DD-PBE0 run on Cl at an interstitial site in amorphous In-Ga-Zn oxide (In:Ga:Zn = 3:1:1 at. ratio) (remark: a learned potential made the glass; not checked against measurements; a lower hop is often missed; one hop doesn't show how mobile it is) finished: standard deviation over sites of the lowest single-hop barrier (charge -1, Cl moves to another place) = 0.53 eV
DFT-HSE06 run on an O vacancy holding one H in amorphous In-Ga-Sn oxide (In:Ga:Sn = 1:1:1) (remark: a learned potential made the glass; not checked against measurements; in r2SCAN it would probably ionise first at some sites) finished: standard deviation over sites of the lowest single-hop barrier (charge +1, from H on metal to a hydroxyl) = 0.52 eV